compound, symmetry, system, functional, remark, result
NiAl, Pm-3m, "free-standing 1.07 nm diameter [111] nanowire, 38 atoms per repeat, as Al19Ni19", r2SCAN, this method missed its lab check on elements' work functions, Φ 4.75 eV
an adlayer of atomic C on W(110), -, 1.14 nm² cell, rev-vdW-DF2, the surface itself rearranges, "work function at a coverage of 13.2 per nm² 5.41 eV; Δq_Bader per adsorbate (mean, negative for electron gain) at 13.2 nm⁻² -1.32 e"
layer of adsorbed CH3 on Si-terminated hexagonal MoSi2(10-11), -, 1.07 nm² cell, rev-vdW-DF2, lies above a mixture of thinner and denser layers in rev-vdW-DF2, "work function at a coverage of 7.5 per nm² 3.64 eV; Δq_Bader per adsorbate (mean, negative for electron gain) at 7.5 nm⁻² -0.65 e"
"Mo(110), with half a layer of O in threefold hollows (2×1), after adsorbing 14.3 Cl per nm²", -, 1.12 nm² cell, r²SCAN+rVV10, "a rebuilt layer, which a real surface needn't reach; this method missed its lab check on level shifts", surface work function 5.72 eV; Δφ vs. the unmodified surface 0.55 eV
Rh (metallic rhodium), Fm-3m, "free-standing 1.14 nm thick (100) film, 6 atomic layers", RPBE on rescaled r²SCAN geometries, this method missed its lab check on elements' work functions, Φ 4.88 eV
CoSi2 (cobalt disilicide), Fm-3m, "free-standing 0.6 nm diameter [100] nanowire, 12 atoms per repeat, as Co4Si8", RPBE on rescaled r²SCAN geometries, this method missed its lab check on elements' work functions; partly reconstructed from the ideal cut, Φ 4.28 eV
"N-covered Al(111) at a coverage of 1.2 N atoms/nm², starting from the clean surface", -, 0.83 nm² cell, RPBE//r²SCAN+rVV10, "a rebuilt layer, which a real surface needn't reach; r2SCAN+rVV10 missed its lab check on level shifts", surface work function 3.89 eV; Δφ vs. the unmodified surface -0.13 eV
adlayer of CHC on Si-terminated PtSi(011) (axes b < a < c), -, 1.58 nm² cell, rev-vdW-DF2, the surface itself rearranges, "work function at a coverage of 7.6 per nm² 3.65 eV; Δq_Bader per adsorbate (mean, negative for electron gain) at 7.6 nm⁻² -0.78 e; work function at a coverage of 10.1 per nm² 3.68 eV; Δq_Bader per adsorbate (mean, negative for electron gain) at 10.1 nm⁻² -0.78 e; work function at a coverage of 10.8 per nm² 3.52 eV; Δq_Bader per adsorbate (mean, negative for electron gain) at 10.8 nm⁻² -0.79 e"
an adlayer of Cp on Si-terminated Mo3Si(110), -, 1.35 nm² cell, rev-vdW-DF2, -, "work function at a coverage of 5.2 per nm² 4.05 eV; Δq_Bader per adsorbate (mean, negative for electron gain) at 5.2 nm⁻² -0.62 e; work function at a coverage of 5.9 per nm² 3.90 eV; Δq_Bader per adsorbate (mean, negative for electron gain) at 5.9 nm⁻² -0.60 e"
Cu, Fm-3m, "free-standing 1.24 nm thick (111) film, 6 atomic layers, with 9 O atoms/nm² adsorbed in an ordered layer on the top face", r2SCAN, "this method missed its lab check on elements' work functions; magnetic here, unlike the bulk, perhaps spuriously", mean work function φ (upper and lower surfaces) 5.80 eV
Ta (tantalum metal), Im-3m, "free-standing 1.73 nm diameter [111] nanowire, 37 atoms per repeat", PBEsol on rescaled r²SCAN geometries, this method missed its lab check on elements' work functions, Φ 4.42 eV
an adlayer of Cp on Al/Co-terminated CoAl(110), -, 0.91 nm² cell, rev-vdW-DF2, -, "work function at a coverage of 4.4 per nm² 3.97 eV; Δq_Bader per adsorbate (mean, negative for electron gain) at 4.4 nm⁻² -0.79 e"
"Cl-covered Ru(0001) at a coverage of 7.9 Cl atoms/nm², starting from the clean surface", -, 0.76 nm² cell, rev-vdW-DF2//r²SCAN+rVV10, r2SCAN+rVV10 missed its lab check on level shifts, surface work function 5.49 eV; Δφ vs. the unmodified surface 0.26 eV
Ti adatom overlayer on Si/Ti-terminated Ti5Si3(0001), -, 1.44 nm² cell, rev-vdW-DF2, lies above a mixture of thinner and denser layers in rev-vdW-DF2; the program warned about an electronic state, work function at a coverage of 12.5 per nm² 3.84 eV
"P adlayer on IrSi(011) with Si termination, indexed with b < a < c", -, 1.57 nm² cell, rev-vdW-DF2, the surface itself rearranges, "work function at a coverage of 16.5 per nm² 4.70 eV; Δq_Bader per adsorbate (mean, negative for electron gain) at 16.5 nm⁻² -0.07 e"
Cu on Rh(110) in pseudomorphic registry, -, 2 monolayers, r²SCAN+rVV10, the slab's magnetism may be an artefact, surface work function 4.25 eV; shortest distance between the first layer and substrate Rh atoms 2.66 Å; Bader atomic charge averaged over the first layer 0.09 e; unsigned Hirshfeld spin moment per atom in the outermost layer 0.00 μ_B; d-band center (εd) of the topmost layer relative to EF -2.20 eV
"H-covered Ir(100) at a coverage of 20.4 H atoms/nm², starting from the clean surface", -, 1.18 nm² cell, r²SCAN+rVV10, this method missed its lab check on level shifts, surface work function 5.17 eV; Δφ vs. the unmodified surface -0.56 eV
"CH3O* adlayer on C49-TiSi2(021) (Si termination, a < c < b)", -, 1.36 nm² cell, rev-vdW-DF2, -, "work function at a coverage of 7.4 per nm² 3.29 eV; Δq_Bader per adsorbate (mean, negative for electron gain) at 7.4 nm⁻² -0.82 e"
bare TiN(100), -, "inhibitor layer of butyl(dimethylamino)dimethylsilane (bound by SiMe2(nBu)(NMe2) → SiC8H20N* + ½ H2), 1.78 nm² cell, 0.6 molecules per nm²", r²SCAN+rVV10, this layer may not form, work function (WF) 2.67 eV
an adlayer of atomic Si on Si-terminated TiSi(210) (axes b < c < a), -, 0.97 nm² cell, rev-vdW-DF2, lies above a mixture of thinner and denser layers in rev-vdW-DF2, "work function at a coverage of 10.3 per nm² 4.93 eV; Δq_Bader per adsorbate (mean, negative for electron gain) at 10.3 nm⁻² -0.19 e; work function at a coverage of 12.3 per nm² 4.77 eV; Δq_Bader per adsorbate (mean, negative for electron gain) at 12.3 nm⁻² -0.15 e"
pseudomorphic Ni on Rh(111), -, 3 monolayers, r²SCAN+rVV10, the slab's magnetism may be an artefact, surface work function 4.47 eV; shortest distance between the first layer and substrate Rh atoms 2.57 Å; Bader atomic charge averaged over the first layer 0.08 e; unsigned Hirshfeld spin moment per atom in the outermost layer 0.89 μ_B; d-band center (εd) of the topmost layer relative to EF -1.65 eV
pseudomorphic Re on Os(0001), -, 3 monolayers, r²SCAN+rVV10, -, surface work function 5.16 eV; shortest distance between the first layer and substrate Os atoms 2.66 Å; Bader atomic charge averaged over the first layer 0.15 e; unsigned Hirshfeld spin moment per atom in the outermost layer 0.00 μ_B; d-band center (εd) of the topmost layer relative to EF -0.50 eV
atomic hydrogen adsorbed as a layer on Al/Rh-terminated RhAl(110), -, 1.01 nm² cell, rev-vdW-DF2, -, "work function at a coverage of 23.7 per nm² 5.14 eV; Δq_Bader per adsorbate (mean, negative for electron gain) at 23.7 nm⁻² -0.31 e"
"I-covered Pt(111) at a coverage of 7.5 I atoms/nm², starting from the clean surface", -, 0.80 nm² cell, RPBE//r²SCAN+rVV10, "a rebuilt layer, which a real surface needn't reach; r2SCAN+rVV10 missed its lab check on level shifts; r2SCAN+rVV10's magnetism here may be an artefact", surface work function 4.83 eV; Δφ vs. the unmodified surface -0.67 eV
Rh on Ru(0001) in pseudomorphic registry, -, 1 monolayer, r²SCAN+rVV10, -, surface work function 5.13 eV; shortest distance between the first layer and substrate Ru atoms 2.63 Å; Bader atomic charge averaged over the first layer -0.13 e; unsigned Hirshfeld spin moment per atom in the outermost layer 0.00 μ_B; d-band center (εd) of the topmost layer relative to EF -2.00 eV
Mo2N (dimolybdenum nitride), I4_1/amd, "free-standing 0.79 nm thick (001) film, 12 atomic layers", PBEsol on rescaled r²SCAN geometries, this method missed its lab check on elements' work functions, Φ 3.88 eV
Al3Sc, Pm-3m, "free-standing 0.94 nm thick (111) film, 4 atomic layers", r2SCAN, this method missed its lab check on elements' work functions, Φ 4.36 eV
RuSi (ruthenium monosilicide), Pm-3m, "free-standing 1.09 nm thick (111) film, 13 atomic layers, both faces Si-terminated", PBEsol on rescaled r²SCAN geometries, this method missed its lab check on elements' work functions, Φ 5.13 eV
N adlayer on the Si-terminated t-WSi2(112) surface, -, 1.24 nm² cell, rev-vdW-DF2, the surface itself rearranges, "work function at a coverage of 4.8 per nm² 4.98 eV; Δq_Bader per adsorbate (mean, negative for electron gain) at 4.8 nm⁻² -2.04 e; work function at a coverage of 7.2 per nm² 4.98 eV; Δq_Bader per adsorbate (mean, negative for electron gain) at 7.2 nm⁻² -2.05 e; work function at a coverage of 9.6 per nm² 4.88 eV; Δq_Bader per adsorbate (mean, negative for electron gain) at 9.6 nm⁻² -2.08 e"
Pt on Al(110) in pseudomorphic registry, -, 2 monolayers, r²SCAN+rVV10, the first layer mixes with or tears the substrate; a form with a torn or sheared substrate is lower, surface work function 5.15 eV; shortest distance between the first layer and substrate Al atoms 2.46 Å; unsigned Hirshfeld spin moment per atom in the outermost layer 0.00 μ_B; d-band center (εd) of the topmost layer relative to EF -1.96 eV
bare Co(0001), -, "full inhibitor layer of acetic acid (bound by AcOH → C2H3O2* + ½ H2), 1.47 nm² cell, 6.8 molecules per nm²", r²SCAN+rVV10, -, work function (WF) 2.88 eV
CH3C adsorbed on Hf/N-terminated HfN(100), -, 1.03 nm² cell, rev-vdW-DF2, the program warned about an electronic state, "work function at a coverage of 9.7 per nm² 3.23 eV; Δq_Bader per adsorbate (mean, negative for electron gain) at 9.7 nm⁻² -0.46 e"